Simulation summary

- FeMn$_{3}$Al$_{4}$ [P4/mmm, tetragonal]: r²SCAN+SOC magnetic moment 1.08 μB per atom
- ZrCuSiAs-type CeCuOSe [P4/nmm], on the lattice of CeCuOTe: BEEF-vdW magnetic moment 0.25 μB per atom
- K$_{2}$CrO$_{2}$ [P-3m1, trigonal]: DFT (r2SCAN) magnetic moment 0.60 μB per atom
- ScZrCuZn [P4mm]: hybrid DFT (HSE06) magnetic moment 0.33 μB per atom
- Li2OsCl6 [R-3]: r²SCAN+D3(BJ) magnetic moment 0.22 μB per atom
- Zr$_{2}$VN$_{3}$ [C2/m, monoclinic]: DFT-PBEsol magnetic moment 0.20 μB per atom
- MnNi3Ga2 [P-3m1], +1.5% biaxial strain in the (0001) plane, other dimensions held: MS-PBEl magnetic moment 0.76 μB per atom
- FePd [I41/amd], +1% biaxial strain in the (001) plane, other dimensions held: hybrid DFT (HSE06) magnetic moment 1.85 μB per atom; vs experiment: unstrained FePd (disordered fcc, Fm-3m): saturation moment per atom 1.5 μB (298 K, atomically disordered)
- Mg$_{2}$Mn$_{3}$O$_{8}$ [P6$_{3}$mc, hexagonal]: BEEF-vdW magnetic moment 0.69 μB per atom
- stannite Cu$_{2}$MnGeSe$_{4}$: vdW-DF2 magnetic moment 0.54 μB per atom
- Co7In [Fm-3m], on the lattice of Rh7In: LDA (VWN) magnetic moment 1.44 μB per atom
- GeCu$_{2}$O$_{4}$ [C2/c, monoclinic], -1.2% strain applied along the [100] axis: DFT-PBEsol magnetic moment 0.00 μB per atom